DFT results

Task: estimate the HSE06 result for the (010) surface of EuCl2 (space group Pnma) (6.6 Å film).
Answer: net spin moment 2.33 μ_B/atom

Q: What does r2SCAN give for Va_{Ni}⁰ in hexagonal NiCo3 (space group P63/mmc) (supercell of 24 atoms)?
A: The N(E) within ~0.4 eV of E_F is 0.708 states/eV per atom, the spin polarisation of the electronic states near the Fermi level is -62.58 %, the total spin magnetic moment of the cell is 36.04 Bohr magnetons and the largest on-site spin moment is 1.957 Bohr magnetons.

Task: estimate the r2SCAN result for S substituting for N (site 4 of 4) in YSc6N7 (space group Immm) (1 in 14).
Answer: a 3.254 Å, unit cell dimension b 4.620 Å, c lattice constant 22.87 Å, ⟨d⟩ from the doped site to its 6 NNs 2.459 Å and volumetric strain based on volume per atom 3.483 %

Q: What does r2SCAN give for the tetragonal SnGaPt4(101) surface (space group P4/mmm) (10.2 Å thin film)?
A: The work function Φ is 5.06 eV.